| Crystal | Symmetry | Theory | Remark | Result |
|---|---|---|---|---|
| BaO8SiV2 | C2/m, No. 12 | r²SCAN shifted to the HSE06 gap | - | refractive index extrapolated to infinite wavelength 1.94; optical dielectric constant 3.77; refractive index at a wavelength of 589 nm 1.99; Δn(λ → ∞) 0.065; birefringence at 589 nm 0.068; Abbe number 26 |
| Sr2AgPtO6 | P21/c | r²SCAN | - | N(EF) 0.44 per eV per atom |
| Ca2OSb2SrYb | I4mm, No. 107 | r²SCAN+rVV10 | - | solar absorptivity of the opaque material 72 %; fraction of daylight transmitted by a 10-nm-thick film 60 %; hyperbolic window width 0.00 eV; average interband ε₂ between 800 and 2500 nm 2.9 |
| SrLaAuZn | P4mm | r²SCAN | - | calculated bandgap 0.0 eV |
| AsBeK | P-6m2, No. 187 | r²SCAN+SOC | - | spin-orbit-induced spin splitting in the valence band 0.00 meV; energy separation of the spin-split conduction bands 0.00 meV |
| V4Au2CN | P-3m1 | r²SCAN | metallic, and in good metals electrons carry most of the heat | electronic part of the thermal conductivity at 300 K derived from the electrical resistivity via the W–F law 25 W/m·K; B/G 2.20; compressional wave velocity 5.44 km s⁻¹; transverse sound velocity 2.90 km s⁻¹; average sound velocity 3.24 km s⁻¹; characteristic Debye temperature Θ 417 K; minimum lattice contribution to the thermal conductivity 1.2 W/m·K |
| C10H7Br3N2O | P-1 | HSE | - | calculated bandgap 3.0 eV |
| NiO4P | C2, No. 5 | HSE | - | calculated bandgap 1.0 eV |
| ordered Cs1.5Rb1.5Bi | P3m1, No. 156 | r²SCAN+rVV10 | - | DOS effective mass md* of the conduction band 0.14 mₑ; CB effective density of states at 300 K 1.4e+18 cm⁻³; energy difference between the first and second conduction bands 1.85 eV; hole effective mass 1.9 mₑ; hole DOS effective mass 3.7 mₑ; valence band effective density of states Nv at 300 K 1.8e+20 cm⁻³ |
| AuMnRbS2 | Cmme, No. 67 | r²SCAN+rVV10 | - | S 3p orbital occupancy per atom 5.0; centre of gravity of the occupied S 3p states with respect to the top of the valence band -3.16 eV |
| Tl3La3US8 | R-3m | r²SCAN+rVV10 | - | Tl 6s orbital occupancy per atom 1.9; centre of gravity of the occupied Tl 6s states with respect to the top of the valence band -4.66 eV; Tl 6p orbital occupancy per atom 0.9; La 5d orbital occupancy per atom 1.7; La 4f orbital occupancy per atom 0.2; centre of gravity of the occupied La 4f states with respect to the top of the valence band -2.08 eV |
| Sc6MgAl | P4/mmm | r²SCAN | - | magnetization 0.22 T; spin polarisation P(EF) 52 % |
| BaLa5In3 | P-62m | r²SCAN | - | average QTAIM atomic volume of Ba 30.1 Å^3; average QTAIM atomic volume of La 29.5 Å^3; average QTAIM atomic volume of In 43.6 Å^3 |
| Au3Mg2Ti | P4/mmm, No. 123 | r²SCAN | - | N(EF) 0.45 per eV per atom |
| AuCsI4O12 | C2, No. 5 | r²SCAN | - | O 2p orbital occupancy per atom 4.9; centre of gravity of the occupied O 2p states with respect to the top of the valence band -2.15 eV |
| InPd2 | Pnma, No. 62 | r²SCAN | metallic, and in good metals electrons carry most of the heat | electronic part of the thermal conductivity at 300 K derived from the electrical resistivity via the W–F law 68 W/m·K; B/G 3.83; compressional wave velocity 4.24 km s⁻¹; transverse sound velocity 1.87 km s⁻¹; average sound velocity 2.11 km s⁻¹; characteristic Debye temperature Θ 246 K; minimum lattice contribution to the thermal conductivity 0.68 W/m·K |
| CaI6Sr2 | C2/m, No. 12 | r²SCAN+rVV10 shifted to the HSE06 gap | - | RI at 589 nm (39° from the c axis) 1.93; real part of the refractive index for E ∥ b at 589 nm 1.94; n (λ = 589 nm, E at 47° to a) 1.94 |
| La2Ni3Zn5 | P-4m2 | r²SCAN | - | N(EF) 0.51 per eV per atom |
| Ag4Ga3Mg | C2/m, No. 12 | r²SCAN | - | plasma frequency ωp 7.74 eV; r.m.s. Fermi speed 11.9 ×10⁵ m/s; product of electrical resistivity ρ and carrier mean free path λ 10.0 ×10⁻¹⁶ Ω m²; minimum plasma energy ħω_p 7.56 eV; max. plasma freq. 7.84 eV; resistivity–mean free path product along the best axis 9.71 ×10⁻¹⁶ Ω m² |
| NbO6Rb2Ta | Fm-3m, No. 225 | r²SCAN | - | spin-orbit-corrected cohesive energy E_coh 5.99 eV per atom |
| CsF4Sc | Pmmn, No. 59 | HSE | - | calculated bandgap 8.6 eV |
| BiCs3 | Fm-3m, No. 225 | r²SCAN shifted to the HSE06 gap+SOC | - | refractive index extrapolated to infinite wavelength 2.91; optical dielectric constant 8.49; refractive index at a wavelength of 589 nm 3.50; direct absorption edge (α = 1 μm⁻¹) 1.05 eV; calculated absorption threshold measured from the band-gap energy 0.46 eV; direct absorption edge (α = 10 μm⁻¹) 1.49 eV |
| NaCuGaF6 | P-31c | HSE | - | calculated bandgap 4.5 eV |
| CaIr2GaP | P4/nmm | r²SCAN | - | unscreened free-electron (Drude) plasma energy 4.35 eV; energy of the lowest-lying plasmon 18.48 eV; solar absorptivity of the opaque material 44 %; fraction of daylight transmitted by a 10-nm-thick film 30 %; hyperbolic window width 0.00 eV; average interband ε₂ between 800 and 2500 nm 30 |
| InPd3Pt2 | P21/m, No. 11 | r²SCAN | - | Pd-4d N(EF) per eV per Pd atom 0.73; Pt-5d N(EF) per eV per Pt atom 0.94; In-5s N(EF) per eV per In atom 0.096; In-5p N(EF) per eV per In atom 0.16 |
| Ga2ZnZr2 | C2/m, No. 12 | r²SCAN | - | reflectance (λ = 450 nm) 44 %; reflectance (λ = 550 nm) 46 %; reflectance (λ = 633 nm) 50 %; reflectance (λ = 650 nm) 50 % |
| AgGeS2 | Pmn21 | HSE | - | calculated bandgap 0.0 eV |
| Br2NbS2 | P-1, No. 2 | r²SCAN+rVV10 shifted to the HSE06 gap | - | calculated absorption threshold measured from the band-gap energy 0.20 eV; direct absorption edge (α = 10 μm⁻¹) 3.58 eV; optical absorption coefficient for vertical transitions at a wavelength of 589 nm 0.00 per μm; ideal solar cell efficiency η (thickness L = 0.5 μm, direct absorption) 9.3 % |
| Y5Pt2In4 | Pbam | r²SCAN | - | N(EF) 0.54 per eV per atom |
| Ti2AuSn | I4/mmm | r²SCAN | metallic, and in good metals electrons carry most of the heat | B/G 1.86; compressional wave velocity 4.84 km s⁻¹; transverse sound velocity 2.70 km s⁻¹; average sound velocity 3.01 km s⁻¹; characteristic Debye temperature Θ 342 K; minimum lattice contribution to the thermal conductivity 0.83 W/m·K |
| BBrEu2N2 | R-3m, No. 166 | r²SCAN | - | elastic stiffness constant C11 85.3 GPa; elastic stiffness constant C12 36.5 GPa; elastic stiffness constant C13 34.9 GPa; elastic stiffness constant C33 80.6 GPa; elastic stiffness constant C44 12.5 GPa; elastic stiffness constant C14 5.3 GPa |
| C14H8N4S6 | P-1 | r²SCAN+rVV10 | - | effective electron mass in the a direction 1.7 mₑ; me* at 4° from the (010) plane normal 14 mₑ |